Calculations on the (100) AgGa2AsSe2 surface (I-4m2) (8.0 Å thick film) with HSE06 yield a valence band maximum below the vacuum level of 4.79 eV.